Simulation summary

At the PBEsol level, the band of the Si-H stretch of SiH bonded to Ge (one mode per cell) at the reacting site after the step SiH3* → SiH* + H2(g) (at two bonded surface atoms (Ge-SiH3 and Ge-H)) on otherwise H-covered Si(110) (1.3 nm² cell) (remark: not checked against measurements; the product may have lower forms; rough, from few k-points) shows an integrated IR absorption intensity per cell, summed over both in-plane polarisations of 250 km/mol.
According to PBEsol, the band of the O-H stretch of hydrogen-bonded OH bonded to Si (one mode per cell) at the reacting site after the step O-H* + O-MoCl4* → (O)2MoCl3* + HCl (earlier: MoCl5 binds at O-H and loses Cl as HCl) on amorphous SiO2 with 4.1 OH per nm² (1.5 nm² cell) (remark: not checked against measurements; one small patch, and a learned potential made the glass; the product may have lower forms) has a per-cell infrared absorption intensity for light polarized normal to the surface of 51 km/mol.